{"formula": "Ba₂LaSbO₆", "sg": "Fm-3m", "case": "on the lattice of Ba2HoSbO6", "xc": "PBEsol", "mean distance to the nearest neighbour [Å]": 2.183, "mean distance from the La site to its 6 nearest neighbours [Å]": 2.248}
{"formula": "B2 TiCu", "sg": "Pm-3m", "case": "on the lattice of TiRu", "xc": "r2SCAN", "mean distance to the nearest neighbour [Å]": 2.656, "mean distance from the Cu site to its 8 nearest neighbours [Å]": 2.656}
{"formula": "CoInSn₄", "sg": "P4/mmm", "case": "on the lattice of CoAuSn4", "xc": "r2SCAN", "mean distance to the nearest neighbour [Å]": 2.707, "mean distance from the In site to its 8 nearest neighbours [Å]": 2.915}
{"formula": "TiCoGe", "sg": "P-62m", "case": "+3.6% biaxial strain in the (0001) plane, other dimensions held", "xc": "PBEsol", "mean distance to the nearest neighbour [Å]": 2.494, "shortest distance from Ti to its first shell of neighbours [Å]": 2.643, "longest distance from Ti to its first shell of neighbours [Å]": 3.253}
{"formula": "KLiO", "sg": "F-43m", "case": "on the lattice of LiAgO", "xc": "r2SCAN", "mean distance to the nearest neighbour [Å]": 2.314, "mean distance from the K site to its 4 nearest neighbours [Å]": 2.314}
{"formula": "YTaO₄", "sg": "Cmc2₁", "case": "on the lattice of LaTaO4", "xc": "HSE06", "mean distance to the nearest neighbour [Å]": 2.009, "mean distance from the Y site to its 9 nearest neighbours [Å]": 2.612}
{"formula": "KTaO3", "sg": "Pm-3m", "case": "+1.2% shear strain between [001] and [110]", "xc": "r2SCAN", "mean distance to the nearest neighbour [Å]": 2.158, "shortest distance from O to its first shell of neighbours [Å]": 1.995, "longest distance from O to its first shell of neighbours [Å]": 1.995}
{"formula": "MgLaCuP₂", "sg": "P3m1", "case": "on the lattice of MgYCuP2", "xc": "r2SCAN", "mean distance to the nearest neighbour [Å]": 2.510, "mean distance from the La site to its 12 nearest neighbours [Å]": 3.173}
{"formula": "TiMoSSe₃", "sg": "P3m1", "case": "+1.6% biaxial strain in the (0001) plane, other dimensions held", "xc": "r2SCAN+D3(BJ)", "mean distance to the nearest neighbour [Å]": 2.512, "shortest distance from Se to its first shell of neighbours [Å]": 2.548, "longest distance from Se to its first shell of neighbours [Å]": 2.578}
{"formula": "Lu₃ScSe₃O₄", "sg": "Amm2", "case": "on the lattice of Lu3ScS3O4", "xc": "r2SCAN", "mean distance to the nearest neighbour [Å]": 2.247, "mean distance from the Se site to its first shell of neighbours [Å]": 3.014}
{"formula": "Rh3Cu2In", "sg": "P4/mmm", "case": "on the lattice of Rh3Zn2In", "xc": "r2SCAN", "mean distance to the nearest neighbour [Å]": 2.621, "mean distance from the Cu site to its 14 nearest neighbours [Å]": 2.786}
{"formula": "Al₂Te₅", "sg": "I4/m", "case": "on the lattice of In2Te5", "xc": "r2SCAN", "mean distance to the nearest neighbour [Å]": 2.744, "mean distance from the Al site to its 4 nearest neighbours [Å]": 2.693}
{"formula": "Ba₂YTaO₆", "sg": "C2/m", "case": "on the lattice of Ba2LaTaO6", "xc": "HSE06", "mean distance to the nearest neighbour [Å]": 2.237, "mean distance from the Y site to its 6 nearest neighbours [Å]": 2.300}
{"formula": "Mg3ZnO4", "sg": "Pmmm", "case": "-3% uniaxial strain along [010], other dimensions held", "xc": "r2SCAN", "mean distance to the nearest neighbour [Å]": 2.044, "shortest distance from Mg to its first shell of neighbours [Å]": 2.044, "longest distance from Mg to its first shell of neighbours [Å]": 2.113}
{"formula": "HfCoCuAl", "sg": "Pmm2", "case": "on the lattice of TiCoCuAl", "xc": "PBEsol", "mean distance to the nearest neighbour [Å]": 2.373, "mean distance from the Hf site to its 12 nearest neighbours [Å]": 2.672}
{"formula": "HgCdSe2", "sg": "R3m", "case": "on the lattice of HgZnSe2", "xc": "r2SCAN", "mean distance to the nearest neighbour [Å]": 2.561, "mean distance from the Cd site to its 4 nearest neighbours [Å]": 2.557}